DFT results

Crystal  Case  Functional  Remark  Result
amorphous InGaZnO4 cooled from the melt at 270 K/ps  In atom (with a share of the trapped electrons; neighbours O at 2.07, 2.17 and 2.43 Å; nearest metal Zn at 2.87 Å; 2.94 Å from the defect) at an O vacancy holding one H (charge -1; as H on metal; the missing O was bonded to 1 In, 1 Ga and 2 Zn; nearest metals Ga at 1.9 Å, Zn at 2.4 Å, Zn at 2.5 Å, In at 2.9 Å and Ga at 3.4 Å)  LAK ΔSCF on r²SCAN geometries  not checked against measurements; a learned potential made the glass; it may ionize in a larger cell; metals trap two of the electrons, and in HSE06 such forms are almost never as stable as charge +1; without the cell's charged background, about 0.2 eV higher per unit of positive charge  In 3d XPS binding energy shift vs. the mean over In atoms in the defect-free film -0.66 eV
amorphous oxide with a metal composition of In:Ga:Zn = 1:1:2  In atom (neighbours O at 2.17, 2.24, 2.27, 2.31 and 2.37 Å; H at 1.76 Å; nearest metal In at 3.33 Å; 1.76 Å from the defect) at an O vacancy holding two H (charge 0; as two H on metals; the missing O was bonded to 2 In and 2 Zn; nearest metals Zn at 1.8 Å, In at 2.2 Å, In at 2.4 Å, Zn at 3.0 Å and Ga at 3.4 Å)  LAK ΔSCF on r²SCAN geometries  not checked against measurements; a learned potential made the glass  In 3d XPS binding energy shift vs. the mean over In atoms in the defect-free film 0.15 eV
amorphous indium zinc oxide with an atomic In:Zn ratio of 1:1  In atom (with a share of the trapped electrons; neighbours O at 2.09, 2.10, 2.14 and 2.19 Å; nearest metal In at 2.95 Å; 3.92 Å from the defect) at interstitial H (charge -1; as a hydroxyl; nearest metals In at 2.6 Å, In at 2.6 Å, Zn at 2.7 Å, In at 2.7 Å and In at 2.9 Å)  r²SCAN ΔSCF  not checked against measurements; a learned potential made the glass; it may ionize in a larger cell; metals trap two of the electrons, and in HSE06 such forms are almost never as stable as charge +1; without the cell's charged background, about 0.2 eV higher per unit of positive charge  In 3d XPS binding energy shift vs. the mean over In atoms in the defect-free film -0.03 eV
amorphous oxide with a metal composition of In:Ga:Zn = 10:1:1  In atom (with a share of the trapped electrons; neighbours O at 2.21, 2.22, 2.22 and 2.29 Å; nearest metal Zn at 3.04 Å; 1.96 Å from the defect) at an O vacancy (charge 0; the missing O was bonded to 3 In; nearest metals In at 2.0 Å, In at 2.1 Å, In at 2.3 Å, In at 2.9 Å and Zn at 3.2 Å)  r²SCAN ΔSCF  not checked against measurements; a learned potential made the glass; it may ionize in a larger cell  In 3d XPS binding energy shift vs. the mean over In atoms in the defect-free film -0.06 eV
amorphous oxide with a metal composition of In:Ga:Zn = 2:1:2  In atom (neighbours O at 2.03, 2.19, 2.23, 2.33 and 2.42 Å; H at 1.88 Å; nearest metal Ga at 2.96 Å; 1.88 Å from the defect) at an O vacancy holding one H (charge -1; as H on metal; the missing O was bonded to 3 In and 1 Ga; nearest metals Ga at 1.6 Å, In at 2.2 Å, In at 2.4 Å, In at 2.5 Å and Ga at 3.4 Å)  r²SCAN ΔSCF  not checked against measurements; a learned potential made the glass; the structure isn't a minimum in HSE06; it may ionize in a larger cell; metals trap two of the electrons, and in HSE06 such forms are almost never as stable as charge +1; without the cell's charged background, about 0.2 eV higher per unit of positive charge  In 3d XPS binding energy shift vs. the mean over In atoms in the defect-free film -0.08 eV
amorphous In-Ga-Zn oxide (In:Ga:Zn = 4:2:3)  nearest metal to an H on metal at an O vacancy holding two H (charge 0)  LAK ΔSCF on r²SCAN geometries  not checked against measurements; a learned potential made the glass  mean In 3d core-level binding-energy shift over 8 In sites (relative to the In mean in the defect-free film) -0.03 eV; In 3d CLS (min. of 8 In sites, site BE minus average In BE in the defect-free film) -0.29 eV; In 3d core-level shift (CLS) from the mean In 3d BE of the defect-free film, maximum across the 8 sites that are In 0.14 eV; 1-sigma scatter of the In 3d core-electron binding energy shift (ΔCEBE) across 8 sites where the atom concerned is indium 0.14 eV
amorphous indium gallium oxide with an atomic In:Ga ratio of 1:1  In atom (with a share of the trapped electrons; neighbours O at 2.08, 2.10 and 2.10 Å; nearest metal In at 2.83 Å; 3.16 Å from the defect) at an O vacancy holding one H (charge -1; as H on metal; the missing O was bonded to 2 In and 1 Ga; nearest metals Ga at 1.7 Å, In at 2.3 Å, In at 2.4 Å, Ga at 3.1 Å and In at 3.2 Å)  LAK ΔSCF on r²SCAN geometries  not checked against measurements; a learned potential made the glass; metals trap two of the electrons, and in HSE06 such forms are almost never as stable as charge +1; without the cell's charged background, about 0.2 eV higher per unit of positive charge  In 3d XPS binding energy shift vs. the mean over In atoms in the defect-free film -0.35 eV
amorphous oxide with a metal composition of In:Ga:Zn = 3:1:2  In atom (with a share of the trapped electrons; neighbours O at 2.13, 2.14 and 2.26 Å; nearest metal Zn at 2.57 Å; 2.4 Å from the defect) at interstitial H (charge -1; as a hydroxyl; nearest metals In at 2.4 Å, In at 2.5 Å, Ga at 2.6 Å, Zn at 2.7 Å and Zn at 2.8 Å)  HSE06 ΔSCF on r²SCAN geometries  not checked against measurements; a learned potential made the glass; metals trap two of the electrons, and in HSE06 such forms are almost never as stable as charge +1; without the cell's charged background, about 0.2 eV higher per unit of positive charge  In 3d XPS binding energy shift vs. the mean over In atoms in the defect-free film -0.26 eV
cubic In2O3  N on the O site, charge -1, atom: In with 1 N at 2.14 Å and 5 O at 2.16 to 2.30 Å, 2.1 Å from the defect  r²SCAN ΔSCF  such values missed their lab check, which had only other elements  In 3d core-level shift relative to the same site in the perfect crystal -0.72 eV; In 3d core-level shift with respect to the site-averaged pristine bulk value -0.70 eV; initial-state In 3d binding-energy shift with respect to the corresponding site in the pristine crystal -0.60 eV; screening contribution to the In 3d binding-energy shift with respect to the corresponding site in the pristine crystal -0.12 eV
amorphous oxide with a metal composition of In:Ga:Zn = 2:1:1  In atom (neighbours O at 2.04, 2.11, 2.13, 2.16, 2.17 and 2.54 Å; nearest metal Zn at 3.16 Å; 3.64 Å from the defect) at an O vacancy (charge +2; the missing O was bonded to 1 In and 2 Ga; nearest metals Ga at 2.3 Å, In at 2.5 Å, Ga at 2.6 Å, In at 3.1 Å and In at 3.6 Å)  HSE06 ΔSCF on r²SCAN geometries  not checked against measurements; a learned potential made the glass; without the cell's charged background, about 0.2 eV higher per unit of positive charge  In 3d XPS binding energy shift vs. the mean over In atoms in the defect-free film -0.80 eV
amorphous oxide with a metal composition of In:Ga:Zn = 3:1:1  metal with a share of the trapped electrons at interstitial H (charge -1; with two electrons trapped on metals)  HSE06 ΔSCF on r²SCAN geometries  not checked against measurements; a learned potential made the glass; without the cell's charged background, about 0.2 eV higher per unit of positive charge; most sites may ionize in a larger cell; most sites include a lasting rearrangement of the glass; most sites are probably less stable than at charge +1  mean In 3d core-level binding-energy shift over 17 In sites (relative to the In mean in the defect-free film) -0.52 eV; In 3d CLS (min. of 17 In sites, site BE minus average In BE in the defect-free film) -1.24 eV; In 3d core-level shift (CLS) from the mean In 3d BE of the defect-free film, maximum across the 17 sites that are In -0.05 eV; In 3d XPS binding-energy shift from the element's average in the defect-free film (mean over the 4 sites 3-fold coordinated by O) -0.49 eV; In 3d XPS binding-energy shift from the element's average in the defect-free film (mean over the 8 sites 4-fold coordinated by O) -0.57 eV; In 3d XPS binding-energy shift from the element's average in the defect-free film (mean over the 5 sites 5-fold coordinated by O) -0.47 eV
amorphous oxide with a metal composition of In:Ga:Zn = 5:1:6  In atom (with a share of the trapped electrons; neighbours O at 2.12, 2.12 and 2.20 Å; nearest metal In at 2.79 Å; 2.3 Å from the defect) at an O vacancy holding one H (charge -1; as H on metal; the missing O was bonded to 2 In and 2 Zn; nearest metals Zn at 2.0 Å, Zn at 2.1 Å, In at 2.1 Å, In at 2.3 Å and In at 3.7 Å)  r²SCAN ΔSCF  not checked against measurements; a learned potential made the glass; metals trap two of the electrons, and in HSE06 such forms are almost never as stable as charge +1; includes a lasting rearrangement of the glass; without the cell's charged background, about 0.2 eV higher per unit of positive charge  In 3d XPS binding energy shift vs. the mean over In atoms in the defect-free film -0.06 eV